Relaxed structures from a DFT study of Li on Si's site in GeSi3 (P-4m2)

They can include metastable forms and reference structures, such as a clean host or a free molecule. Learned potentials proposed many of the starting structures, and made any amorphous part.

A periodic cell (Ge12LiSi35, charge -1), relaxed in r2SCAN:
48
Lattice="-3.8855 -7.7711 -5.4926 3.8855 -7.7711 5.4926 -7.7711 3.8855 5.4926" pbc="T T T"
Si -5.87 -5.834 -2.734
Si -1.96 -11.645 -1.45
Si -5.864 -7.735 -1.386
Si -1.898 -7.726 -1.392
Si -5.872 -3.922 -1.387
Si -1.917 -3.903 -1.378
Ge -7.774 -7.783 0.03
Ge -3.876 -7.756 -0.028
Ge 0.006 -7.826 0.021
Ge -7.775 -3.851 0.038
Ge -3.889 -3.87 -0.015
Ge -0.004 -3.821 0.022
Si -0.005 -9.843 1.408
Si -3.87 -9.708 1.366
Si -7.77 -5.821 1.41
Si -3.879 -5.82 1.389
Si -0.006 -5.83 1.396
Si -3.86 -1.944 1.416
Si 0.023 -1.816 1.417
Li 0 -13.602 1.504
Si -7.761 -1.927 1.472
Si -1.949 -9.753 2.746
Si 1.929 -9.768 2.733
Si -5.808 -9.718 2.704
Si -5.813 -5.812 2.731
Si -1.941 -5.833 2.745
Si 1.918 -5.837 2.732
Si -9.7 -5.771 2.755
Si -9.675 -1.923 2.765
Si -5.8 -1.934 2.753
Si -1.922 -1.906 2.755
Si -5.798 -11.659 4.055
Si -5.809 -7.776 4.052
Si -1.933 -7.792 4.085
Si 1.911 -7.795 4.053
Si -5.822 -3.888 4.098
Si -1.92 -3.878 4.078
Si -5.828 0.011 4.108
Ge -7.773 -7.846 5.366
Ge -3.881 -7.796 5.492
Ge 0.002 -7.776 5.503
Ge -3.871 -3.891 5.487
Ge 0.014 -3.904 5.494
Si -3.907 -5.843 6.884
Si -0.009 -5.836 6.929
Si -3.902 -1.96 6.905
Si -1.963 -5.847 8.208
Ge -3.883 -3.836 10.843

A periodic cell (Ge12LiSi35, atomic moments summing to 0.4 μB), relaxed in r2SCAN:
48
Lattice="-3.8855 -7.7711 -5.4926 3.8855 -7.7711 5.4926 -7.7711 3.8855 5.4926" pbc="T T T"
Si -6.121 -5.829 -2.552
Si -1.938 -11.654 -1.471
Si -5.82 -7.807 -1.366
Si -1.874 -7.74 -1.408
Si -5.834 -3.854 -1.359
Si -1.892 -3.912 -1.394
Ge -3.854 -11.656 -0.037
Ge -3.832 -7.764 -0.023
Ge -7.782 -3.855 0.034
Ge -3.847 -3.883 -0.009
Si 0.01 -9.841 1.388
Si -3.863 -9.719 1.361
Si -7.751 -5.826 1.398
Si -3.866 -5.831 1.389
Si 0.008 -5.837 1.38
Si -3.867 -1.946 1.401
Si 0.033 -1.832 1.397
Si -7.776 -1.925 1.458
Li -0.141 -13.634 1.597
Si -5.799 -9.72 2.699
Si -1.932 -9.734 2.718
Si -9.689 -5.78 2.735
Si -5.804 -5.825 2.727
Si -1.924 -5.836 2.732
Si -9.711 -1.935 2.747
Si -5.806 -1.944 2.738
Si -1.917 -1.929 2.722
Si 1.929 -7.8 4.026
Si -5.797 -11.656 4.051
Si -5.803 -7.788 4.055
Si -1.927 -7.788 4.07
Si -5.805 -3.895 4.082
Si -1.912 -3.885 4.062
Si -5.809 0.002 4.084
Ge -7.771 -7.87 5.377
Ge -3.87 -7.8 5.478
Ge 0.018 -7.797 5.468
Ge -7.741 -3.943 5.493
Ge -3.858 -3.897 5.469
Ge -3.886 -0.016 5.516
Ge -7.749 0.053 5.494
Si -3.9 -5.846 6.864
Si -0.045 -5.836 6.851
Si -3.883 -1.973 6.89
Si -5.828 -5.891 8.21
Si -1.968 -5.845 8.205
Si -5.84 -1.956 8.203
Ge -3.885 -3.833 10.843

A periodic cell (Ge12LiSi35, charge +1), relaxed in HSE06 with forces of up to 0.15 eV/Å left:
48
Lattice="-3.8855 -7.7711 -5.4926 3.8855 -7.7711 5.4926 -7.7711 3.8855 5.4926" pbc="T T T"
Li -3.881 -5.609 -3.546
Si -6.133 -5.86 -2.602
Si -1.961 -11.673 -1.443
Si -5.86 -7.813 -1.368
Si -1.924 -7.817 -1.364
Si -5.851 -3.879 -1.388
Si -1.936 -3.851 -1.369
Ge -3.889 -7.761 -0.006
Ge -7.794 -3.889 0.007
Ge -3.893 -3.894 -0.001
Si -0.002 -9.837 1.429
Si -3.885 -9.722 1.361
Si -7.764 -5.833 1.398
Si -3.878 -5.832 1.397
Si -0.007 -5.83 1.39
Si -7.677 -1.938 1.38
Si -3.856 -1.948 1.391
Si 0.015 -1.807 1.414
Si -5.815 -9.723 2.705
Si -1.962 -9.735 2.727
Si -9.7 -5.812 2.733
Si -5.821 -5.827 2.726
Si -1.938 -5.838 2.736
Si 1.924 -5.845 2.722
Si -1.928 -1.94 2.736
Si -5.771 -1.944 2.752
Si -9.389 -1.952 2.924
Si -5.799 -7.79 4.048
Si -5.842 -11.631 4.083
Si -1.94 -7.786 4.066
Si 1.932 -7.76 4.089
Si -5.82 -3.901 4.078
Si -1.939 -3.892 4.067
Si -5.834 0.009 4.078
Ge -7.761 -7.837 5.373
Ge -7.777 -11.48 5.471
Ge -3.878 -7.776 5.476
Ge -0.012 -7.79 5.481
Ge -7.747 -3.939 5.5
Ge -3.881 -3.893 5.479
Ge -0.002 -3.889 5.467
Ge -3.917 -0.019 5.52
Ge -7.756 0.059 5.503
Si -3.916 -5.837 6.873
Si -0.101 -5.833 6.855
Si -3.899 -1.969 6.895
Si -5.828 -5.841 8.235
Si -2.005 -5.819 8.235

A periodic cell (Ge12LiSi35, net moment 1 μB), relaxed in DD-RSH-CAM:
48
Lattice="-3.8855 -7.7711 -5.4926 3.8855 -7.7711 5.4926 -7.7711 3.8855 5.4926" pbc="T T T"
Si -6.128 -5.872 -2.591
Si -1.971 -11.643 -1.471
Si -5.834 -7.82 -1.362
Si -1.869 -7.751 -1.382
Si -5.83 -3.891 -1.38
Si -1.884 -3.935 -1.398
Ge -3.844 -7.766 -0.016
Ge -7.775 -3.862 0.03
Ge -3.846 -3.893 -0.017
Ge 0.015 -3.811 0.028
Si 0.013 -9.842 1.433
Si -3.872 -9.719 1.375
Si -7.755 -5.829 1.404
Si -3.87 -5.832 1.392
Si 0.002 -5.83 1.397
Si -3.853 -1.958 1.408
Si 0.036 -1.796 1.418
Si -7.741 -1.938 1.471
Li -0.118 -13.305 1.742
Si -5.805 -9.72 2.718
Si -1.945 -9.746 2.737
Si -9.688 -5.773 2.749
Si -5.807 -5.814 2.728
Si -1.934 -5.845 2.743
Si 1.92 -5.842 2.737
Si -9.673 -1.977 2.75
Si -1.912 -1.942 2.735
Si 1.944 -9.766 2.768
Si -5.784 -1.944 2.753
Si -5.796 -7.775 4.049
Si -5.829 -11.631 4.097
Si -1.942 -7.794 4.078
Si 1.944 -7.773 4.085
Si -5.813 -3.894 4.09
Si -1.93 -3.896 4.069
Si -5.821 0.007 4.095
Ge -7.784 -7.832 5.34
Ge -7.775 -11.466 5.483
Ge -3.881 -7.807 5.502
Ge -0.002 -7.797 5.488
Ge -7.739 -3.949 5.523
Ge -3.87 -3.897 5.489
Ge 0.008 -3.891 5.476
Ge -3.897 -0.025 5.531
Si -3.926 -5.846 6.885
Si -0.101 -5.838 6.877
Si -3.894 -1.975 6.917
Si -2.014 -5.823 8.247

A periodic cell (Ge12LiSi35, charge -1), relaxed in DD-RSH-CAM:
48
Lattice="-3.8855 -7.7711 -5.4926 3.8855 -7.7711 5.4926 -7.7711 3.8855 5.4926" pbc="T T T"
Si -1.931 -9.655 -2.73
Si -5.885 -5.891 -2.742
Si -1.978 -11.64 -1.459
Si -5.885 -7.762 -1.369
Si -1.891 -7.74 -1.373
Si -5.873 -3.958 -1.403
Si -1.906 -3.925 -1.381
Ge -3.884 -7.768 -0.025
Ge 0.013 -7.84 0.043
Ge -3.888 -3.876 -0.029
Ge -7.771 -3.85 0.037
Ge -0.005 -3.803 0.042
Si -0.004 -9.857 1.432
Si -3.871 -9.716 1.376
Si -7.773 -5.819 1.414
Si -3.869 -5.82 1.377
Si -0.012 -5.828 1.402
Si -3.847 -1.957 1.42
Si 0.022 -1.786 1.432
Si -7.745 -1.934 1.486
Li -0.001 -13.35 1.589
Si -5.807 -9.719 2.718
Si -5.802 -5.796 2.713
Si -1.956 -9.773 2.761
Si 1.927 -9.772 2.764
Si -1.946 -5.845 2.753
Si 1.904 -5.845 2.75
Si -9.661 -1.96 2.769
Si -5.784 -1.931 2.759
Si -1.917 -1.923 2.769
Si -5.785 -7.753 4.026
Si -5.82 -11.641 4.087
Si -1.936 -7.804 4.088
Si 1.916 -7.786 4.086
Si -5.827 -3.886 4.096
Si -1.927 -3.893 4.086
Si -5.835 0.013 4.114
Ge -7.762 -7.818 5.31
Ge -7.78 -11.512 5.44
Ge -3.884 -7.807 5.505
Ge -0.008 -7.778 5.521
Ge -3.88 -3.897 5.499
Ge 0.009 -3.916 5.509
Ge -3.906 -0.027 5.548
Si -3.926 -5.848 6.898
Si -3.911 -1.972 6.931
Si -0.044 -5.841 6.956
Si -1.999 -5.833 8.237

A periodic cell (Ge12LiSi35, charge -2, net moment 1 μB), relaxed in DD-RSH-CAM:
48
Lattice="-3.8855 -7.7711 -5.4926 3.8855 -7.7711 5.4926 -7.7711 3.8855 5.4926" pbc="T T T"
Si -5.854 -5.84 -2.754
Si -1.925 -11.632 -1.445
Si -5.867 -7.741 -1.408
Si -1.886 -7.723 -1.413
Si -5.88 -3.933 -1.406
Si -1.894 -3.912 -1.398
Ge -3.874 -7.77 -0.043
Ge 0.01 -7.822 0.03
Ge -3.881 -3.873 -0.043
Ge -7.786 -3.843 0.031
Ge 0.011 -3.842 0.034
Si -0.017 -9.825 1.372
Si -3.876 -9.713 1.373
Si -7.769 -5.822 1.396
Si -3.867 -5.819 1.362
Si 0.008 -5.837 1.394
Si -3.841 -1.954 1.4
Si 0.034 -1.849 1.384
Li -0.002 -13.632 1.457
Si -7.763 -1.929 1.479
Si -1.947 -9.753 2.745
Si 1.905 -9.774 2.719
Si -5.811 -9.719 2.73
Si -9.705 -5.782 2.747
Si -5.799 -5.818 2.71
Si -1.938 -5.838 2.739
Si -9.7 -1.923 2.749
Si -5.783 -1.936 2.737
Si -1.902 -1.916 2.743
Si 1.922 -5.842 2.757
Si -5.819 -11.683 4.049
Si -5.83 -7.755 4.048
Si 1.94 -7.825 4.037
Si -1.934 -7.794 4.078
Si -5.827 -3.89 4.076
Si -1.921 -3.881 4.07
Si -5.824 0.006 4.087
Ge -7.765 -7.873 5.428
Ge -3.892 -7.805 5.487
Ge 0.022 -7.782 5.485
Ge -3.878 -3.893 5.484
Ge 0.026 -3.909 5.487
Ge -3.888 -0.029 5.521
Si -0.006 -5.851 6.917
Si -3.921 -5.85 6.879
Si -3.902 -1.968 6.919
Si -1.963 -5.847 8.191
Ge -3.889 -3.837 10.889

A periodic cell (Ge12LiSi35, charge -3), relaxed in DD-RSH-CAM:
48
Lattice="-3.8855 -7.7711 -5.4926 3.8855 -7.7711 5.4926 -7.7711 3.8855 5.4926" pbc="T T T"
Si -1.955 -9.678 -2.752
Si -5.839 -5.841 -2.756
Si -1.96 -5.804 -2.746
Si -1.887 -11.612 -1.417
Si -5.866 -7.746 -1.415
Si -1.892 -7.72 -1.421
Si -5.885 -3.927 -1.414
Si -1.886 -3.909 -1.41
Ge -3.877 -3.868 -0.051
Ge -0.013 -15.457 0.019
Ge -3.85 -11.674 -0.001
Ge 0.008 -11.732 0.021
Ge -3.877 -7.772 -0.035
Ge 0.003 -7.78 0.041
Ge 0.012 -3.866 0.047
Ge -7.799 -3.838 0.023
Si -0.022 -9.764 1.341
Si 0.032 -1.885 1.344
Li -0.009 -13.593 1.42
Si -3.898 -9.712 1.396
Si -7.772 -5.812 1.401
Si -3.861 -5.808 1.361
Si 0.026 -5.828 1.415
Si -3.842 -1.949 1.395
Si -7.782 -1.928 1.482
Si 1.885 -9.755 2.718
Si -1.944 -9.739 2.74
Si -5.793 -5.817 2.714
Si -1.935 -5.834 2.749
Si -5.788 -1.932 2.732
Si -1.893 -1.925 2.732
Si -5.832 -9.717 2.769
Si 1.933 -5.841 2.8
Si -5.87 -11.693 4.083
Si -1.941 -7.792 4.088
Si 1.991 -7.841 4.062
Si -5.866 -7.734 4.071
Si -5.833 -3.881 4.078
Si -1.924 -3.875 4.081
Si -5.827 0.007 4.085
Ge -3.907 -7.797 5.491
Ge 0.038 -7.778 5.474
Ge -3.885 -3.891 5.497
Ge -3.888 -0.025 5.523
Si -3.925 -5.851 6.894
Si 0.002 -5.854 6.916
Si -3.909 -1.96 6.931
Si -1.954 -5.833 8.199

A periodic cell (Ge12LiSi35, charge -1, net moment 2 μB), relaxed in DD-RSH-CAM with forces of up to 0.13 eV/Å left:
48
Lattice="-3.8855 -7.7711 -5.4926 3.8855 -7.7711 5.4926 -7.7711 3.8855 5.4926" pbc="T T T"
Si -5.997 -5.836 -2.724
Si -1.933 -11.636 -1.429
Si -5.837 -7.769 -1.421
Si -1.882 -7.733 -1.413
Si -5.845 -3.901 -1.418
Si -1.888 -3.919 -1.413
Ge -0.019 -15.499 -0.024
Ge -3.862 -7.759 -0.038
Ge 0.017 -7.796 0.025
Ge -7.772 -3.862 0.018
Ge -3.861 -3.891 -0.041
Si -0.014 -9.768 1.403
Si -3.892 -9.704 1.378
Si -7.754 -5.827 1.399
Si -3.871 -5.824 1.379
Si 0.013 -5.829 1.407
Si -3.836 -1.954 1.381
Si 0.043 -1.882 1.396
Li -0.028 -13.583 1.55
Si -7.716 -1.934 1.459
Si 1.911 -9.755 2.744
Si -5.823 -9.712 2.745
Si -1.959 -9.723 2.737
Si -9.693 -5.788 2.747
Si -5.803 -5.829 2.734
Si -1.937 -5.83 2.741
Si -9.641 -1.94 2.733
Si -5.759 -1.945 2.737
Si -1.905 -1.936 2.726
Si 1.936 -5.835 2.762
Si -5.838 -11.655 4.09
Si -5.833 -7.769 4.085
Si -1.951 -7.779 4.078
Si 1.947 -7.802 4.065
Si -5.821 -3.891 4.081
Si -1.939 -3.879 4.071
Si -5.82 0.002 4.079
Ge -7.787 -7.791 5.462
Ge -3.888 -7.792 5.504
Ge 0.003 -7.78 5.475
Ge -3.883 -3.889 5.494
Ge 0.004 -3.886 5.478
Ge -7.752 0.028 5.515
Ge -3.883 -0.015 5.505
Si -3.932 -5.838 6.891
Si -0.08 -5.835 6.881
Si -3.895 -1.956 6.912
Si -1.998 -5.826 8.231

A periodic cell (Ge12LiSi35, charge -1), relaxed in DD-RSH-CAM:
48
Lattice="-3.8855 -7.7711 -5.4926 3.8855 -7.7711 5.4926 -7.7711 3.8855 5.4926" pbc="T T T"
Si -5.867 -5.839 -2.745
Si -1.971 -11.643 -1.458
Si -5.87 -7.735 -1.39
Si -1.893 -7.726 -1.389
Si -5.876 -3.931 -1.391
Si -1.908 -3.905 -1.375
Ge -7.776 -7.785 0.035
Ge -3.879 -7.758 -0.034
Ge 0.008 -7.838 0.028
Ge -3.889 -3.87 -0.022
Ge -7.774 -3.848 0.043
Ge 0.001 -3.809 0.032
Si -0.007 -9.864 1.415
Si -3.87 -9.707 1.364
Si -7.772 -5.822 1.413
Si -3.875 -5.82 1.383
Si -0.01 -5.83 1.396
Si -3.853 -1.949 1.416
Si 0.027 -1.789 1.421
Li 0.007 -13.582 1.527
Si -7.755 -1.928 1.482
Si -1.953 -9.76 2.749
Si 1.927 -9.776 2.735
Si -5.806 -9.719 2.705
Si -5.809 -5.809 2.723
Si -1.944 -5.836 2.747
Si 1.911 -5.838 2.734
Si -9.7 -5.765 2.758
Si -9.674 -1.925 2.768
Si -5.792 -1.933 2.755
Si -1.917 -1.903 2.755
Si -5.798 -7.771 4.041
Si 1.904 -7.797 4.045
Si -5.793 -11.659 4.052
Si -1.932 -7.796 4.081
Si -5.823 -3.89 4.094
Si -1.921 -3.877 4.074
Si -5.829 0.012 4.106
Ge -7.772 -7.85 5.342
Ge -3.879 -7.802 5.497
Ge 0.002 -7.777 5.506
Ge -3.872 -3.89 5.488
Ge 0.01 -3.909 5.498
Si -3.912 -5.843 6.884
Si -0.018 -5.841 6.935
Si -3.905 -1.961 6.914
Si -1.971 -5.847 8.21
Ge -3.888 -3.812 10.834

A periodic cell (Ge12LiSi35, charge +1), relaxed in DD-RSH-CAM:
48
Lattice="-3.8855 -7.7711 -5.4926 3.8855 -7.7711 5.4926 -7.7711 3.8855 5.4926" pbc="T T T"
Li -3.95 -5.585 -3.491
Si -6.195 -5.858 -2.662
Si -1.945 -11.674 -1.415
Si -5.832 -7.799 -1.424
Si -1.906 -7.779 -1.411
Si -5.822 -3.897 -1.434
Si -1.915 -3.916 -1.425
Ge -3.871 -7.755 -0.034
Ge -7.767 -3.902 -0.009
Ge -3.866 -3.915 -0.033
Ge 0.002 -15.368 0.077
Si -3.897 -9.708 1.367
Si -7.743 -5.848 1.393
Si -3.879 -5.84 1.394
Si 0.008 -5.837 1.407
Si -3.828 -1.961 1.365
Si -7.631 -1.946 1.398
Si 0.044 -1.858 1.428
Si -0.007 -9.786 1.473
Si -5.824 -9.721 2.722
Si -1.979 -9.715 2.735
Si -9.671 -5.814 2.744
Si -5.813 -5.836 2.74
Si -1.937 -5.835 2.732
Si -9.488 -1.974 2.732
Si -5.735 -1.962 2.737
Si -1.914 -1.953 2.719
Si 1.933 -9.72 2.79
Si -5.855 -11.62 4.119
Si -5.8 -7.799 4.078
Si -1.953 -7.772 4.072
Si 1.96 -7.742 4.135
Si -5.812 -3.905 4.08
Si -1.945 -3.892 4.064
Si -5.823 -0.005 4.066
Ge -7.761 -7.776 5.428
Ge -3.875 -7.775 5.503
Ge -0.019 -7.781 5.482
Ge -7.754 -3.93 5.485
Ge -3.88 -3.898 5.488
Ge -0.012 -3.877 5.469
Ge -7.752 0.031 5.484
Ge -3.897 -0.021 5.494
Si -3.955 -5.831 6.897
Si -0.183 -5.82 6.863
Si -3.893 -1.968 6.898
Si -5.829 -1.956 8.232
Si -2.063 -5.811 8.267

A periodic cell (Ge12LiSi35, charge +1), relaxed in DD-RSH-CAM with forces of up to 0.16 eV/Å left:
48
Lattice="-3.8855 -7.7711 -5.4926 3.8855 -7.7711 5.4926 -7.7711 3.8855 5.4926" pbc="T T T"
Li -3.904 -5.592 -3.49
Si -6.148 -5.864 -2.63
Si -1.95 -11.678 -1.428
Si -5.856 -7.812 -1.39
Si -1.924 -7.82 -1.385
Si -5.846 -3.886 -1.413
Si -1.939 -3.862 -1.391
Ge 0.01 -15.34 0.033
Ge -3.888 -7.767 -0.02
Ge -7.78 -3.896 -0.004
Ge -3.893 -3.896 -0.014
Si -0.004 -9.814 1.442
Si -3.893 -9.72 1.367
Si -7.754 -5.841 1.394
Si -3.885 -5.836 1.386
Si -0.008 -5.833 1.399
Si -7.663 -1.941 1.373
Si -3.857 -1.948 1.385
Si 0.022 -1.826 1.409
Si -5.82 -9.722 2.717
Si -1.968 -9.727 2.725
Si -9.691 -5.829 2.727
Si -5.816 -5.825 2.729
Si -1.947 -5.835 2.728
Si 1.923 -5.846 2.733
Si -1.925 -1.947 2.724
Si 1.941 -9.71 2.755
Si -5.769 -1.948 2.751
Si -9.424 -1.962 2.858
Si -5.849 -11.631 4.096
Si -5.802 -7.787 4.056
Si -1.941 -7.779 4.059
Si 1.952 -7.75 4.116
Si -5.809 -3.9 4.08
Si -1.936 -3.892 4.061
Si -5.823 0.004 4.079
Ge -7.753 -7.826 5.405
Ge -3.874 -7.77 5.477
Ge -0.014 -7.785 5.478
Ge -7.746 -3.93 5.486
Ge -3.872 -3.892 5.485
Ge -0.003 -3.886 5.468
Ge -7.755 0.04 5.491
Ge -3.904 -0.03 5.518
Si -3.922 -5.833 6.886
Si -0.129 -5.83 6.857
Si -3.901 -1.972 6.91
Si -2.018 -5.82 8.248
